Calculated properties

trigonal CdMgMnTe3 (space group P3m1)
functional: r²SCAN+rVV10
net spin moment: 0.0 Bohr magnetons per atom

Rb4Y3USe8 (space group R-3m)
functional: r²SCAN+rVV10
opposite-spin valence band edge below the VBM: 2.08 eV
energy separation between the spin-up and spin-down conduction band minima: 0.12 eV

orthorhombic AlTi2 (space group Pnma)
functional: r²SCAN
nearest-neighbour bond length d(Ti–Al): 2.77 Å

tetragonal SnVZr (space group P4/nmm)
functional: r²SCAN
nearest-neighbour bond length d(V–Sn): 2.78 Å
nearest-neighbour bond length d(Zr–Sn): 2.92 Å

Rb3NiO2 (space group P41212)
functional: r²SCAN
electron occupation of the 4p subshell per rubidium atom: 5.9
centre of gravity of the occupied Rb 4p states with respect to the top of the valence band: -12.62 eV
electron occupation of the 3d subshell per nickel atom: 8.5
centre of gravity of the occupied Ni 3d states with respect to the top of the valence band: -1.95 eV
electron occupation of the 2p subshell per oxygen atom: 5.2
centre of gravity of the occupied O 2p states with respect to the top of the valence band: -3.42 eV

monoclinic Al4Cu2La3 (space group C2/m)
functional: r²SCAN
K0: 60 GPa

TiPdPt4 (space group Cmmm)
functional: r²SCAN
atomic volume: 15 Å3/atom

Ba2SnBiAs (space group P21/m)
functional: r²SCAN+rVV10
arsenic 4p band centre (filled states only, Fermi level at zero): -1.98 eV

orthorhombic Al8FeIr2 (space group Immm)
functional: r²SCAN
density of states at the Fermi level: 0.17 per eV per atom

ScCu2Ge2 (space group P4/nmm)
functional: r²SCAN
nearest-neighbour bond length d(Cu–Ge): 2.30 Å
nearest-neighbour bond length d(Sc–Ge): 2.90 Å

monoclinic Bi4MnSe7 (space group C2/m)
functional: r²SCAN+rVV10
electric field gradient Vzz at Mn: -4.79 ×10²¹ V/m²
Mn-site field-gradient asymmetry parameter: 0.10
Mn quadrupolar coupling constant CQ (absolute value): 38.2 MHz
highest ν_NQR(Mn): 11.4 MHz

orthorhombic BaSc2Se4 (space group Pnma)
functional: r²SCAN+rVV10
nearest-neighbour bond length d(Sc–Se): 2.66 Å
nearest-neighbour bond length d(Ba–Se): 3.24 Å

orthorhombic GeLa2N4Sr (space group Cmcm)
functional: r²SCAN
computed dE_g^dir/d ln V: 0.78 eV
bulk modulus: 107 GPa

orthorhombic B2MoSc (space group Amm2)
functional: r²SCAN
density of states at the Fermi level: 0.35 per eV per atom

tetragonal dirubidium chromium tetrachloride (Rb2CrCl4) (space group I4/mmm)
functional: r²SCAN+U+rVV10
ε′(633 nm): 2.0
Im(ε) at 633 nm: 0.05

Li3CoMn2O6 (space group C2)
functional: r²SCAN+U
computed minimum direct band gap: 1.45 eV